First-principles data

Q: What does a mean-field microkinetic model on RPBE//rev-vdW-DF2 (worse than guessing on published processes) give for thermal ALD of PtSi on Si-terminated PtSi(011) (axes b < a < c) from Pt(CH3)3Cp, then SiH3Cl (doses: 10 Pa for 2 s then 100 Pa for 10 s, with 5 s purges) (remark: this model missed its lab check; the model has no sink for the precursor's carbon, so any that stays limits growth; saturation is unsure, as dense layers rebuild the surface; no growth of PtSi; that may be false, as this functional puts deposition too far uphill)?
A: The net growth per cycle (GPC) of Pt at 100 °C is 0.00 atoms/nm², the net growth per cycle (GPC) of Si at 100 °C is 0.00 atoms/nm², the net growth per cycle (GPC) of Pt at 200 °C is 0.00 atoms/nm², the net growth per cycle (GPC) of Si at 200 °C is 0.00 atoms/nm², the net growth per cycle (GPC) of Pt at 300 °C is 0.00 atoms/nm² and the net growth per cycle (GPC) of Si at 300 °C is 0.00 atoms/nm².